First-principles data

RPBE//rev-vdW-DF2 predicts that MoO₂I₂* → MoO₂I* + I* on Mo(321) precovered with 5.4 Al/nm² (slab area 1.11 × 10⁻¹⁴ cm² per cell) has an energy of the transition state relative to the gas-phase reactant of -3.25 eV and an energy of the transition state less that on the clean surface, both relative to the gas of 1.41 eV.
optB88-vdW//rev-vdW-DF2 predicts that the reaction AlCpI2* → AlCpI* + I* on Al-terminated NiAl(100) (remark: the same calculation in rev-vdW-DF2 missed its lab check) has an energy of the transition state relative to the gas-phase reactant of -3.52 eV.
RPBE//rev-vdW-DF2 gives MoO₂Cl₂* → MoOCl₂* + O* on I-precovered, Si-terminated tetragonal MoSi₂(112) (5.6 I/nm²) (slab area 1.24 × 10⁻¹⁴ cm² per cell) (remark: the surface itself rearranges; the layer rearranges into a higher form than its reference, and a lower one may exist; the search may have missed a lower arrangement of the layer) an energy of the transition state relative to the gas-phase reactant of 1.58 eV and an energy of the transition state less that on the clean surface, both relative to the gas of 2.46 eV.
r²SCAN+rVV10//rev-vdW-DF2 predicts that the SiH₃N(CH₃)₂* → SiH₂N(CH₃)₂* + H* step on Si-terminated CoSi₂(111) at an acetylacetonate (acac) precoverage of 3.4 nm⁻² (1.49 nm² cell, acac: acetylacetonate) (remark: the same calculation in rev-vdW-DF2 missed its lab check on clean surfaces' barriers; the layer has a lower arrangement that the search missed; the surface itself rearranges; counts from the reactant's rearranged layer; the top may be too high, as its layer is in a higher form than the reactant's) has an energy of the transition state relative to the gas-phase reactant of 1.18 eV.
r²SCAN+rVV10//rev-vdW-DF2 predicts that the reaction Si2Cl6* → 2 SiCl3* on Co/Si-terminated CoSi(100) precovered with 0.6 iPr-dad per nm² (1.56 nm² cell, iPr-dad: 1,4-diisopropyl-1,4-diazabutadiene) (remark: the same calculation in rev-vdW-DF2 missed its lab check on clean surfaces' barriers; the saddle is mainly another motion than the bond's breaking; the slab's lower magnetic state isn't used; further bonds break past the saddle) has an energy of the transition state relative to the gas-phase reactant of -1.33 eV.
optB88-vdW//rev-vdW-DF2 gives the formation of Ru(PF₃)₄* and PF₃* from Ru(PF₃)₅* on the (0001) facet of Ru already carrying 1.9 PF₃* per nm² (slab area 1.59 × 10⁻¹⁴ cm² per cell) (remark: the same calculation in rev-vdW-DF2 missed its lab check on clean surfaces' barriers; any barrier to entering the layer is left out; the saddle is mainly another motion than the bond's breaking; further bonds break past the saddle) an energy of the transition state relative to the gas-phase reactant of -0.67 eV.
RPBE//rev-vdW-DF2 predicts that SiI₃CH₃(a) → SiI₂CH₃(a) + I(a) on the Si-terminated (110) face of Mo₅Si₃ (remark: DFT didn't follow the whole path) has an energy of the transition state relative to the gas-phase reactant of 0.62 eV.
RPBE//rev-vdW-DF2 gives the reaction Ti(N(CH3)2)2Cl2* → Ti(CH3NCH2)(N(CH3)2)Cl2* + H* on Si-terminated C54-TiSi2(111) precovered with 5.1 I per nm² (slab area 1.36 × 10⁻¹⁴ cm² per cell) an energy of the transition state relative to the gas-phase reactant of 1.95 eV.